{"compound": "melilite-type Sr2MnGe2O7", "method": "PBE+U", "net moment [μB per atom]": 0.00}
{"compound": "barium monoferrite (BaFe2S4)", "system": "+2.4% (001) biaxial strain, out-of-plane dimension fixed", "method": "r2SCAN meta-GGA", "net moment [μB per atom]": 0.00}
{"compound": "ZnO", "space_group": "P4/mmm", "method": "HSE06 hybrid DFT", "remark": "doubtful: the step to a band edge, which was taken from another method's bands, may not hold here", "calculated band gap [eV]": 1.19, "expt.": "ZnO (wurtzite, P63mc): band gap 3.4 eV (300 K)"}
{"compound": "TiSiC2", "space_group": "P3m1", "system": "-2.4% uniaxial deformation along [11-20]", "method": "PBE0", "calculated band gap [eV]": 1.96}
{"compound": "LaLi2AlO4", "space_group": "C2/m", "system": "under an applied pressure of 10 GPa", "method": "DFT (PBE)", "mean electron mass [electron masses]": 0.95}
{"compound": "CdHgTe2", "space_group": "P-6m2", "system": "input structure: Amm2 (No. 38)", "method": "PET-MAD-S 1.6 (machine-learned potential)", "energy relative to the P-6m2 structure [meV/atom]": 0.00}
{"compound": "GaS", "system": "sheet", "method": "DFT (PBEsol)", "lowest optical phonon at the zone centre (negative if imaginary) [cm⁻¹]": 67.12}
{"compound": "Sc5GaN6", "space_group": "P3m1", "system": "lattice fixed to that of In5GaN6", "method": "HSE06 hybrid DFT", "calculated smallest direct gap [eV]": 3.250}
{"compound": "Ba3PbO", "space_group": "Pm-3m", "system": "lattice fixed to that of Sr3PbO", "method": "CHGNet 0.3.0 (machine-learned potential)", "bulk modulus [GPa]": 68}
{"compound": "WMoSe2Te2", "space_group": "P-6m2", "method": "PBE+D3(BJ)", "bulk modulus [GPa]": 54}
{"compound": "Cd4SeTe3", "space_group": "R3m", "method": "DFT (PBEsol)", "volume [Å³ per atom]": 32.9}
{"compound": "Ge2SbAlTe5", "space_group": "P3m1", "method": "rSCAN", "remark": "doubtful: it includes the strain energy of another functional's geometry", "energy of formation [eV per atom]": -0.14}